Calculated properties

amorphous multicomponent oxide with In, Ga and Zn cations in a mole ratio of 4:1:1, O atom (bonded to 2 In and 1 Ga at 1.88 to 2.13 Å), no defects, quench #5 / r²SCAN with semicore states (remark: such values missed their lab check; a learned potential made the glass) / nuclear quadrupole coupling constant C_Q of ¹⁷O: 5.46 MHz